Calculated properties

With r2SCAN+rVV10, we obtain for VRb₃O₃S (R3c, no. 161) an average electron effective mass of 7.40 m₀.